DFT results

[r2SCAN+rVV10//rev-vdW-DF2] NH2 adsorbed on Mo(110) precovered with 12.5 CO per nm², 1.12 nm² cell (remark: the same calculation in rev-vdW-DF2 missed its lab check on clean surfaces): E_form using NH3 gas and H2 gas as references = -0.94 eV, shift in adsorption energy vs. the clean surface (positive if weaker) = 0.36 eV
[rev-vdW-DF2] atomic H adsorbed on Rh(111) precovered with 2.0 CH2CHCH2 per nm², 1.01 nm² cell (remark: this method missed its lab check on clean surfaces): formation energy referenced to gas-phase H2 = -0.51 eV, shift in adsorption energy vs. the clean surface (positive if weaker) = 0.01 eV
[r2SCAN meta-GGA] O interstitial defect in amorphous InGaZnO4, cooling rate = 270 K/ps, at a site where it rests at charge 0 as a peroxide ion, with O bonded to Ga at 2.05 Å, and O bonded to Zn at 1.98 Å, In at 2.28 Å, In at 2.29 Å, Fermi level at the conduction band minimum, against ½O2 (remark: a learned potential made the glass; not checked against measurements, and a related check on crystals missed; one site in one model; includes a lasting rearrangement of the glass): energy required to form the defect in charge state -2 = -0.90 eV
[optB88-vdW//rev-vdW-DF2] cyclic C(C)CHCHC(CC)CHCH adsorbed on the Ru(0001) surface (remark: the same calculation in rev-vdW-DF2 missed its lab check): E_form using CH4 gas and H2 gas as references = 9.28 eV